Task: estimate the r2SCAN ΔSCF on r2SCAN+rVV10 geometries result for a surface O atom (bonded to 3 Mg, and to Hf of the adsorbate; 0.1 Å above the adsorbate-free surface's top heavy atom) beside the adsorbed product of the step O-H* + Hf(NMe2)4 → O-Hf(NMe2)3* + HNMe2 on hydroxylated MgO(111), with 13.1 bridging OH per nm² (coverage 1.09 per nm²) (remark: its lab check passed, but had no case like this; the product may have lower forms).
Answer: core-level O 1s binding energy (from the vacuum level of the adsorbate-free surface, calibrated to one measured line) 531.90 eV, core-level O 1s binding-energy shift (relative to the substrate's own line) -0.33 eV, initial-state part of the O 1s shift (relative to the substrate's own line) 0.06 eV and final-state (screening) part of the O 1s shift (relative to the substrate's own line) -0.39 eV